1. hexagonal LaPtAs (space group P-6m2): r²SCAN formation energy per atom -1.47 eV/atom
2. hexagonal SrAgP (space group P63/mmc), start: r²SCAN: G₀W₀@r2SCAN lowest direct QP gap from one-shot GW starting from r2SCAN 0.89 eV, difference between the direct and fundamental band gaps (G0W0 from r2SCAN) 0.00 eV
3. hexagonal ZrTiTaB6 (space group P6mm): r²SCAN density 7.66 g/cc, formation energy ΔE_cp relative to the most competing phases 12 meV atom⁻¹, E_coh 7.13 eV/atom, N(E_F) 0.22 per eV per atom
4. cubic Cu2MgO4 (space group Fd-3m): GGA-PBEsol atomic volume 10.2 Å^3/atom